Calculated properties

the reaction SiH4* + Br* → SiH3* + HBr* on Si-terminated Mo5Si3(110) / optB88-vdW//rev-vdW-DF2 (remark: the same calculation in rev-vdW-DF2 missed its lab check) / activation energy relative to the separately adsorbed reactants: 1.84 eV
the reaction Al(N(CH3)2)2* + CuCl* → Al(N(CH3)2)2Cl* + Cu* on Al/Cu-terminated θ-CuAl2(101) / optB88-vdW//rev-vdW-DF2 (remark: the same calculation in rev-vdW-DF2 missed its lab check) / activation energy relative to the separately adsorbed reactants: 0.07 eV
reaction of Al(N(CH$_3$)$_2$)3* with NiCl$_2$* to form Al(N(CH$_3$)$_2$)3Cl* and NiCl* on Al-terminated Ni$_2$Al$_3$(10$\bar{1}$1) / RPBE//rev-vdW-DF2 / activation energy relative to the separately adsorbed reactants: 1.43 eV
*Ir(CH$_2$CHCH$_2$)(CO)$_3$ + *O → *Ir(CH$_2$CHCH)(CO)$_3$ + *OH on Ir(100) / r²SCAN+rVV10//rev-vdW-DF2 (remark: the same calculation in rev-vdW-DF2 missed its lab check) / activation energy relative to the separately adsorbed reactants: 1.36 eV
*RhCl(CO)$_2$ + *H → *Rh(CO)$_2$ + *HCl on Rh(100) / RPBE//rev-vdW-DF2 (remark: close to its periodic image, so may depend on the cell's size; the path's real top is probably higher; only an estimate, as no saddle converged; a reactant or product has no intact minimum) / activation energy relative to the separately adsorbed reactants: 1.41 eV
reaction TaI$_5$* + H* → TaI$_4$* + HI* on Al-terminated Al$_3$Ta(110) precovered with 17.2 H per nm², supercell area of 1.4 nm² / optB88-vdW//rev-vdW-DF2 (remark: the same calculation in rev-vdW-DF2 missed its lab check on clean surfaces' barriers; the surface itself rearranges; it may split as it lands; the barrier may be too high, as the path starts above the reactants' lowest state; the layer rearranges into a higher form than its reference, and a lower one may exist; the search may have missed a lower arrangement of the layer; may include a further rebuilding of the surface; the path's real top is probably higher; only an estimate, as no saddle converged) / activation energy relative to the separately adsorbed reactants: 3.25 eV
reaction HCl* + O* → OH* + Cl* on Al/Cu-terminated η2-CuAl(001) (axes b < c < a) / r²SCAN+rVV10//rev-vdW-DF2 (remark: the same calculation in rev-vdW-DF2 missed its lab check) / activation energy relative to the separately adsorbed reactants: 0.08 eV
*CH$_3$CH$_2$OH + *F → *CH$_3$CH$_2$O + *HF on Pt(111) / optB88-vdW//rev-vdW-DF2 (remark: the same calculation in rev-vdW-DF2 missed its lab check; a lower minimum lies just before the saddle; the top lies below the separated reactants or products) / activation energy relative to the separately adsorbed reactants: -0.17 eV
Al(CH$_3$)$_3$Cl* + NiCl* -> Al(CH$_3$)$_2$Cl* + Ni(CH$_3$)Cl* on Al-terminated NiAl (100) / optB88-vdW//rev-vdW-DF2 (remark: the same calculation in rev-vdW-DF2 missed its lab check; a bond is so stretched that an adsorbate may be little more than its pieces; the saddle has no imaginary mode on a rigid slab; close to its periodic image, so may depend on the cell's size) / activation energy relative to the separately adsorbed reactants: 0.65 eV
reaction Ta(CH$_3$)$_3$Cl$_2$* + H* → Ta(CH$_3$)$_3$Cl* + HCl* on Si-terminated TaSi$_2$(10$\bar{1}$2) precovered with 13.8 H per nm², supercell area of 1.53 nm² / RPBE//rev-vdW-DF2 (remark: the surface itself rearranges; the layer rearranges into a higher form than its reference, and a lower one may exist) / activation energy relative to the separately adsorbed reactants: 2.22 eV
silicon-assisted abstraction MoBr$_4$* + Si* → MoBr$_3$* + SiBr* on Mo(110) precovered with 10.7 Si per nm², supercell area of 1.12 nm² / r²SCAN+rVV10//rev-vdW-DF2 (remark: the same calculation in rev-vdW-DF2 missed its lab check on clean surfaces' barriers; an adsorbed state may be short-lived) / activation energy relative to the separately adsorbed reactants: 0.33 eV
reaction RuCp2* + H* → Ru(Cp)* + CpH* on Al-terminated RuAl(100) precovered with 16.1 H per nm², supercell area of 1.61 nm² / optB88-vdW//rev-vdW-DF2 (remark: the same calculation in rev-vdW-DF2 missed its lab check on clean surfaces' barriers; the layer rearranges into a higher form than its reference, and a lower one may exist; DFT didn't follow the whole path) / activation energy relative to the separately adsorbed reactants: 1.59 eV
reaction TiF4* + Si* → TiF3* + SiF* on Si/Ti-terminated C54-TiSi2(131) (axes a < b < c) / r²SCAN+rVV10//rev-vdW-DF2 (remark: the same calculation in rev-vdW-DF2 missed its lab check) / activation energy relative to the separately adsorbed reactants: 1.10 eV
reaction Ru(C2H5)Cp(CO)2* + H* → Ru(C2H5)(CO)2* + CpH* on Ru(10-11) / optB88-vdW//rev-vdW-DF2 (remark: the same calculation in rev-vdW-DF2 missed its lab check; the saddle is only one stage's, and another may be higher; DFT didn't follow the whole path) / activation energy relative to the separately adsorbed reactants: 0.89 eV
the reaction HfCpCl3* + SiH3* → HfCpCl2* + SiH3Cl* on Si-terminated HfSi(210) (axes b < c < a) / r²SCAN+rVV10//rev-vdW-DF2 (remark: the same calculation in rev-vdW-DF2 missed its lab check) / activation energy relative to the separately adsorbed reactants: 0.90 eV
reaction ZrCpCl2* + AlH3Cl* → ZrHCpCl2* + AlH2Cl* on Al-terminated D023-ZrAl3(110) / r²SCAN+rVV10//rev-vdW-DF2 (remark: the same calculation in rev-vdW-DF2 missed its lab check) / activation energy relative to the separately adsorbed reactants: 1.07 eV
reaction Ni(CH2CHCH2)(Cp)* + H* → Ni(CH2CHCH2)* + CpH* on Ni-terminated δ-Ni2Si(100) (axes b < a < c) precovered with 7.6 H per nm², supercell area of 1.05 nm² / optB88-vdW//rev-vdW-DF2 (remark: the same calculation in rev-vdW-DF2 missed its lab check on clean surfaces' barriers; the layer rearranges into a higher form than its reference, and a lower one may exist; an adsorbate's ring lies on the surface, and has nearly left its metal; the barrier may be too low, as DFT didn't follow the whole path; DFT didn't follow the whole path) / activation energy relative to the separately adsorbed reactants: 0.56 eV
surface step Ni(CH$_2$CHCH$_2$)$_2$* + H* → Ni(CH$_2$CHCH$_2$)* + CH$_3$CHCH$_2$* on the Ni/Si-terminated (010) surface of NiSi, indexed with axes b < a < c / rev-vdW-DF2 (remark: this method missed its lab check; a much lower path may exist; only an estimate, as no saddle converged) / activation energy relative to the separately adsorbed reactants: 1.99 eV
TiSi(210) surface step from Si$_2$H$_6$* + I* to SiH$_3$SiH$_2$* + HI* (reaction on the Si-terminated slab, bulk cell b < c < a) / RPBE//rev-vdW-DF2 (remark: an adsorbate has partly split; only an estimate, as no saddle converged) / activation energy relative to the separately adsorbed reactants: 1.33 eV
reaction IrCl3* + Si* → IrCl2* + SiCl* on Si-terminated IrSi(011) (axes b < a < c) precovered with 7.6 Si per nm², supercell area of 1.57 nm² / optB88-vdW//rev-vdW-DF2 (remark: the same calculation in rev-vdW-DF2 missed its lab check on clean surfaces' barriers; an adsorbed state may be short-lived; it may split as it lands; the surface itself rearranges) / activation energy relative to the separately adsorbed reactants: 0.93 eV